First-principles data

Q: What does r2SCAN give for zircon-type YAsO4 (I41/amd, #141)?
A: The distance to the next valence band is 0.03 eV.

Task: estimate the r2SCAN result for intermetallic NiPd4Zn3 (P4/mmm, #123).
Answer: mean Bader charge (Ni) 0.20 e, mean Bader charge (Pd) -0.42 e and mean Bader charge (Zn) 0.49 e

Q: What does r²SCAN+rVV10 give for Rb3NdTb2S6 (rubidium neodymium terbium sulfide) (C2/m, #12)?
A: The mean electron mass is 0.55 electron masses.

Task: estimate the r²SCAN+rVV10 result for ordered AgGaTe1.5Se0.5 (C2, #5).
Answer: elastic constant (C46) -1.4 GPa

Q: What does r2SCAN give for intermetallic ErIrGa (Pnma, #62)?
A: The states at the Fermi level is 0.50 per eV per atom.

Q: What does r2SCAN give for intermetallic YMn6Al6 (Imm2, #44)?
A: The electrons per atom (filled shells, Y 4d) is 2.4, the band centre from the Fermi level (filled shells, Y 4d) is -2.34 eV, the electrons per atom (filled shells, Mn 3d) is 5.7, the band centre from the Fermi level (filled shells, Mn 3d) is -2.79 eV, the electrons per atom (filled shells, Al 3p) is 2.4 and the band centre from the Fermi level (filled shells, Al 3p) is -3.27 eV.

Task: estimate the r2SCAN result for ZrAuIn (P63/mmc).
Answer: states at Fermi level with spin-orbit coupling 0.73 per eV per atom

Q: What does r2SCAN give for SrMgZnF6 (strontium magnesium zinc fluoride) (P-31c, #163)?
A: The electrons per atom (filled shells, Zn 3d) is 10, the band centre from the valence band top (filled shells, Zn 3d) is -2.48 eV, the electrons per atom (filled shells, F 2p) is 5.8 and the band centre from the valence band top (filled shells, F 2p) is -2.13 eV.